{"compound": "a rearranged form of bare monoclinic HfO2(001), after replacing 5.7 O per nm² by 2 F each", "system": "1.05 nm² cell", "method": "r²SCAN+rVV10", "vacuum-level shift ΔE_vac from the unmodified surface, with the slab-interior potential as reference [eV]": 0.69}
{"compound": "partially Br-substituted Si(111):H (one H per top Si atom, 5.2 H nm⁻² exchanged for Br)", "system": "surface unit cell of 1.15 nm²", "method": "rev-vdW-DF2//r²SCAN+rVV10", "remark": "r2SCAN+rVV10 missed its lab check on level shifts", "vacuum-level shift ΔE_vac from the unmodified surface, with the slab-interior potential as reference [eV]": 0.63}
{"compound": "rearranged model of NH₂- and NH-bearing amorphous Si₃N₄ with HF adsorbed at an areal density of 3.4 nm⁻²", "system": "surface unit cell of 1.16 nm²", "method": "r²SCAN+rVV10", "remark": "a rebuilt layer, which a real surface needn't reach; one patch of a glass that a learned potential made", "vacuum-level shift ΔE_vac from the unmodified surface, with the slab-interior potential as reference [eV]": 0.24}